{"compound": "sulphotsumoite (Bi3Te2S)", "system": "Cd_Bi center (next to 6 Te), 16.7% Cd-doped", "method": "r2SCAN+D3(BJ)", "lattice parameter a [angstrom]": 4.254, "lattice constant c [angstrom]": 23.58, "⟨dNN⟩ (dopant site, 6-fold coordination) [angstrom]": 2.994, "ΔV_atom/V_atom [%]": -4.196}
{"compound": "Cu2HgSnSSe3", "space_group": "Cm", "system": "As_Se center (site 1 of 2), substituted fraction x = 1/12", "method": "DFT-r2SCAN", "lattice parameter a [angstrom]": 8.191, "b-axis lattice constant [angstrom]": 8.135, "lattice constant c [angstrom]": 7.016, "⟨dNN⟩ (dopant site, 4-fold coordination) [angstrom]": 2.471, "ΔV_atom/V_atom [%]": -0.240}
{"compound": "Ru9Ir5", "space_group": "P3m1", "system": "Cu substituting for Ir (site 2 of 5), 20% Cu", "method": "DFT-r2SCAN", "lattice parameter a [angstrom]": 2.707, "lattice constant c [angstrom]": 30.01, "⟨dNN⟩ (dopant site, 12-fold coordination) [angstrom]": 2.680, "ΔV_atom/V_atom [%]": -1.101}
{"compound": "Sc5NO5", "space_group": "C2/m", "method": "DFT-r2SCAN", "lattice parameter a [angstrom]": 9.949, "b-axis lattice constant [angstrom]": 4.347, "lattice constant c [angstrom]": 6.234, "calculated density [g/cc]": 4.142, "average nearest-neighbour interatomic distance [angstrom]": 2.152, "conventional unit cell angle β [°]": 108.6}
{"compound": "β-B3Si", "system": "Fe_Si center (site 1 of 2), substituted fraction x = 1/8", "method": "DFT-HSE06", "lattice parameter a [angstrom]": 8.405, "b-axis lattice constant [angstrom]": 12.57, "lattice constant c [angstrom]": 6.163, "⟨dNN⟩ (dopant site, 2-fold coordination) [angstrom]": 2.107, "ΔV_atom/V_atom [%]": 0.553}
{"compound": "D022 VPd3", "space_group": "I4/mmm", "system": "Mo substituting for V, 20% Mo", "method": "DFT-r2SCAN", "lattice parameter a [angstrom]": 3.859, "lattice constant c [angstrom]": 7.822, "⟨dNN⟩ (dopant site, 12-fold coordination) [angstrom]": 2.740, "ΔV_atom/V_atom [%]": 0.664}
{"compound": "GeSi3C3Sn", "space_group": "Pm", "system": "Bi_Sn center, substituted fraction x = 1/4", "method": "DFT-r2SCAN", "lattice parameter a [angstrom]": 5.778, "b-axis lattice constant [angstrom]": 3.293, "lattice constant c [angstrom]": 5.958, "⟨dNN⟩ (dopant site, 4-fold coordination) [angstrom]": 2.461, "ΔV_atom/V_atom [%]": 1.552}
{"compound": "Sn3Ge5SeTe7", "space_group": "P1", "system": "Ga_Ge center (site 5 of 5), substituted fraction x = 1/10", "method": "DFT-r2SCAN", "lattice parameter a [angstrom]": 4.236, "b-axis lattice constant [angstrom]": 7.846, "lattice constant c [angstrom]": 14.18, "⟨dNN⟩ (dopant site, 6-fold coordination) [angstrom]": 3.062, "ΔV_atom/V_atom [%]": -1.225}
{"compound": "Mo3Al8", "space_group": "C2/m", "system": "Au_Mo center (11-fold site), 16.7% Au-doped", "method": "DFT-r2SCAN", "lattice parameter a [angstrom]": 9.143, "b-axis lattice constant [angstrom]": 3.645, "lattice constant c [angstrom]": 10.19, "ΔV_atom/V_atom [%]": 1.149}
{"compound": "Nb2Te3", "space_group": "C2/m", "method": "DFT-PBEsol", "lattice parameter a [angstrom]": 14.92, "b-axis lattice constant [angstrom]": 3.643, "lattice constant c [angstrom]": 10.51, "calculated density [g/cc]": 7.973, "average nearest-neighbour interatomic distance [angstrom]": 2.772, "conventional unit cell angle β [°]": 124.0}
{"compound": "YCuP", "space_group": "P63/mmc", "method": "DFT-r2SCAN", "lattice parameter a [angstrom]": 3.900, "lattice constant c [angstrom]": 7.955}
{"compound": "Ta4NbIr5", "space_group": "P4/mmm", "system": "Ti substituting for Ta (site 2 of 2), 1 in 16", "method": "DFT-r2SCAN", "lattice parameter a [angstrom]": 2.871, "lattice constant c [angstrom]": 19.17, "⟨dNN⟩ (dopant site, 12-fold coordination) [angstrom]": 2.796, "ΔV_atom/V_atom [%]": -0.262}
{"compound": "Si5C", "space_group": "P-3m1", "system": "Ge_C center, substituted fraction x = 1/6", "method": "DFT-r2SCAN", "lattice parameter a [angstrom]": 3.646, "lattice constant c [angstrom]": 18.02, "⟨dNN⟩ (dopant site, 4-fold coordination) [angstrom]": 2.427, "ΔV_atom/V_atom [%]": 3.272}
{"compound": "ScAu2Zn", "space_group": "Fm-3m", "system": "Y_Sc center, substituted fraction x = 1/8", "method": "DFT-r2SCAN", "lattice parameter a [angstrom]": 6.560, "⟨dNN⟩ (dopant site, 8-fold coordination) [angstrom]": 2.943, "ΔV_atom/V_atom [%]": 1.551}
{"compound": "Ruddlesden-Popper Ba2SnO4", "space_group": "I4/mmm", "system": "Zr substituting for Sn, 1 in 5", "method": "DFT-r2SCAN", "lattice parameter a [angstrom]": 4.161, "lattice constant c [angstrom]": 13.36, "⟨dNN⟩ (dopant site, 6-fold coordination) [angstrom]": 2.097, "ΔV_atom/V_atom [%]": 0.512}
{"compound": "NbRuCo4", "space_group": "F-43m", "system": "Cu_Co center, substituted fraction x = 1/16", "method": "DFT-r2SCAN", "lattice parameter a [angstrom]": 6.670, "⟨dNN⟩ (dopant site, 6-fold coordination) [angstrom]": 2.382, "ΔV_atom/V_atom [%]": 0.279}
{"compound": "SC16 GaAs", "space_group": "Pa-3", "system": "Pb_Ga center, substituted fraction x = 1/16", "method": "DFT-r2SCAN", "lattice parameter a [angstrom]": 7.020, "⟨dNN⟩ (dopant site, 4-fold coordination) [angstrom]": 2.778, "ΔV_atom/V_atom [%]": 2.514}
{"compound": "NbMoIr3Co3", "space_group": "Amm2", "method": "DFT-r2SCAN", "lattice parameter a [angstrom]": 4.306, "b-axis lattice constant [angstrom]": 5.395, "lattice constant c [angstrom]": 9.343, "calculated density [g/cc]": 14.42, "average nearest-neighbour interatomic distance [angstrom]": 2.641, "avg. distance from Mo to its 12 NNs [angstrom]": 2.674}
{"compound": "BaGd2CoO5", "space_group": "Immm", "system": "Cu_Co center, substituted fraction x = 1/4", "method": "DFT-PBEsol", "lattice parameter a [angstrom]": 3.675, "b-axis lattice constant [angstrom]": 5.783, "lattice constant c [angstrom]": 11.56, "⟨dNN⟩ (dopant site, 2-fold coordination) [angstrom]": 1.854, "ΔV_atom/V_atom [%]": 0.406}
{"compound": "ordered Ga0.75Al0.25P", "space_group": "C2221", "method": "DFT-r2SCAN", "lattice parameter a [angstrom]": 10.92, "b-axis lattice constant [angstrom]": 10.92, "lattice constant c [angstrom]": 5.459}
{"compound": "hexagonal perovskite BaNiO3", "system": "Sr_Ba center, substituted fraction x = 1/6", "method": "DFT-r2SCAN", "lattice parameter a [angstrom]": 5.608, "lattice constant c [angstrom]": 4.774, "⟨dNN⟩ (dopant site, 12-fold coordination) [angstrom]": 2.870, "ΔV_atom/V_atom [%]": -1.558}
{"compound": "La3Ag2Zn", "space_group": "P4/mmm", "method": "DFT-r2SCAN", "lattice parameter a [angstrom]": 3.797, "lattice constant c [angstrom]": 11.35, "calculated density [g/cc]": 7.080, "average nearest-neighbour interatomic distance [angstrom]": 3.269, "closest atom–atom distance [angstrom]": 3.233}
{"compound": "Al2BP2As", "space_group": "I-4m2", "method": "DFT-r2SCAN", "lattice parameter a [angstrom]": 3.657, "lattice constant c [angstrom]": 16.25, "calculated density [g/cc]": 3.081, "average nearest-neighbour interatomic distance [angstrom]": 2.238, "closest atom–atom distance [angstrom]": 2.122}
{"compound": "La2AsSe", "space_group": "Pmmn", "method": "DFT-r2SCAN", "lattice parameter a [angstrom]": 4.348, "b-axis lattice constant [angstrom]": 6.152, "lattice constant c [angstrom]": 8.718}
{"compound": "FeCoPtNi5", "space_group": "P4/mmm", "system": "Pb_Pt center, substituted fraction x = 1/4", "method": "DFT-PBEsol", "lattice parameter a [angstrom]": 3.570, "lattice constant c [angstrom]": 7.118, "⟨dNN⟩ (dopant site, 12-fold coordination) [angstrom]": 2.616, "ΔV_atom/V_atom [%]": 1.534}
{"compound": "Na2ThP2", "space_group": "P-3m1", "method": "DFT-r2SCAN", "lattice parameter a [angstrom]": 4.386, "lattice constant c [angstrom]": 7.378}
{"compound": "ordered GaTe0.5S0.5", "space_group": "Cm", "method": "r2SCAN+D3(BJ)", "lattice parameter a [angstrom]": 16.56, "b-axis lattice constant [angstrom]": 3.864, "lattice constant c [angstrom]": 10.38}
{"compound": "cinnabar (HgS)", "space_group": "P3221", "system": "Ga substituting for Hg, 1 in 12", "method": "r2SCAN+D3(BJ)", "lattice parameter a [angstrom]": 4.070, "lattice constant c [angstrom]": 9.580, "⟨dNN⟩ (dopant site, 2-fold coordination) [angstrom]": 2.270, "ΔV_atom/V_atom [%]": -3.488}
{"compound": "ThSi2-type YSi2", "space_group": "I41/amd", "system": "Ag_Si center, substituted fraction x = 1/20", "method": "DFT-r2SCAN", "lattice parameter a [angstrom]": 4.020, "lattice constant c [angstrom]": 14.32, "⟨dNN⟩ (dopant site, 3-fold coordination) [angstrom]": 2.400, "ΔV_atom/V_atom [%]": 0.632}
{"compound": "Mg2La3In", "space_group": "P4/mmm", "method": "DFT-r2SCAN", "lattice parameter a [angstrom]": 3.968, "lattice constant c [angstrom]": 11.98, "calculated density [g/cc]": 5.108, "average nearest-neighbour interatomic distance [angstrom]": 3.423, "closest atom–atom distance [angstrom]": 3.421}
{"compound": "Ga5P3As2", "space_group": "Imm2", "method": "DFT-r2SCAN", "lattice parameter a [angstrom]": 3.917, "b-axis lattice constant [angstrom]": 19.58, "lattice constant c [angstrom]": 5.530}
{"compound": "Y2Pt", "space_group": "Pnma", "system": "Al_Pt center, substituted fraction x = 1/8", "method": "DFT-r2SCAN", "lattice parameter a [angstrom]": 7.165, "b-axis lattice constant [angstrom]": 4.815, "lattice constant c [angstrom]": 8.859, "⟨dNN⟩ (dopant site, 7-fold coordination) [angstrom]": 3.083, "ΔV_atom/V_atom [%]": 1.147}